According to DFT-r2SCAN, the C<sub>i</sub> defect in Al<sub>3</sub>Ni<sub>2</sub> (P-3m1, no. 164) (P_CH<sub>4</sub> = P_H<sub>2</sub> = 1 bar, solid solution only, compounds not considered) (remark: not checked against measurements) has a log10 of the solubility in C atoms per host atom (800 °C) of -12.1.

At the optB88-vdW//rev-vdW-DF2 level, the reaction 1/3 Al(CH3)3(g) + CoCl2(g) → Co(s) + 1/3 AlCl3(g) + CH3Cl(g) (remark: this method missed its lab check, putting depositions too far uphill) shows an electronic reaction energy of -2.16 eV, a reaction free energy with each gas at 1 bar (200 °C) of -1.85 eV, a reaction free energy with each gas at 1 bar (300 °C) of -1.80 eV and a reaction free energy with each gas at 1 bar (400 °C) of -1.74 eV.